Computed values

formula	space group	system	theory	remark	valence band maximum below the vacuum level [eV]	experiment
CsLa<sub>2</sub>O<sub>4</sub>Rb	No. 187	(11-20) face, slab thickness = 5.6 Å	r²SCAN+D4	-	2.55	-
La<sub>2</sub>O<sub>3</sub>	No. 167	(0001) face, slab thickness = 10.3 Å	DFT-PBEsol	-	2.77	-
Cl<sub>2</sub>HRb<sub>3</sub>	No. 164	(10-10) face, slab thickness = 11.7 Å	DFT (r2SCAN)	-	3.68	-
ZnTiN2	Pna21	(010) surface, 9.7 Å film	DFT-PBEsol	-	4.52	-
MgHg2Te3	Imm2	(100) surface, 9.2 Å film	hybrid DFT (HSE06)	-	5.69	-
MgCd3S3Se	P3m1	(11-20) surface, 10.4 Å film	DFT (LDA)	-	6.01	-
BaSr5O6	C2/m	(010) surface, 11.0 Å film	hybrid DFT (HSE06)	-	3.83	-
As<sub>4</sub>CaMg<sub>5</sub>	No. 164	(11-20) face, slab thickness = 4.3 Å	r²SCAN+D4	-	4.64	-
F<sub>6</sub>FeY	-	Co<sub>Fe</sub> in a sheet, with 25% cobalt	HSE12	-	11.08	-
Mo<sub>3</sub>Nb<sub>2</sub>S<sub>7</sub>Se<sub>3</sub>	-	neutral V<sub>S</sub> (site 6 of 7) in a sheet, 30-atom simulation cell	HISS	doubtful	6.52	-
Ag3PSe4	Pmn21	(100) surface, 7.8 Å film	HSE12	-	6.25	-
AsBa<sub>2</sub>HgSb	No. 11	(100) face, slab thickness = 15.3 Å	hybrid DFT (HSE06)	-	3.24	-
Sr4Ag	I4/m	(001) surface, 4.0 Å film	hybrid DFT (HSE06)	-	2.87	-
CaHI	No. 129	two-dimensional (2D) nanosheet, 3L	DFT (LDA)	-	6.47	-
Cu2O	P43212	(101) surface, 7.0 Å film	DFT (r2SCAN)	doubtful: the cells may differ in a second way, such as a distortion that only some of them made, so their differences needn't come from the stated change	5.02	Cu2O (Pn-3m): ionisation energy = 5.4 eV
Al<sub>2</sub>O<sub>3</sub>	No. 15	(110) face, slab thickness = 9.3 Å	optPBE-vdW	-	7.91	-
BiCl<sub>6</sub>Li<sub>2</sub>Rb	No. 148	(11-20) face, slab thickness = 9.9 Å	DFT (r2SCAN)	-	7.29	-
Bi<sub>2</sub>SeTe<sub>2</sub>	No. 11	(001) face, slab thickness = 11.9 Å	hybrid DFT (HSE06)	-	4.47	-
K2Sn3Te5	C2/m	(010) surface, 9.0 Å film	HISS	-	4.88	-
AlCOY	No. 166	(11-20) face, slab thickness = 8.6 Å	DFT-PBEsol	-	3.37	-
Al<sub>2</sub>Se<sub>3</sub>	No. 44	(110) face, slab thickness = 14.5 Å	DFT-PBEsol	-	6.23	-
BrF<sub>3</sub>K<sub>2</sub>Pd	No. 38	(010) face, slab thickness = 14.8 Å	DFT (r2SCAN)	-	4.94	-
KCdSbCl6	P312	(11-20) surface, 3.4 Å film	N12	-	6.72	-
BaSrAgBi	F-43m	(110) surface, 5.7 Å film	DFT (LDA)	-	2.54	-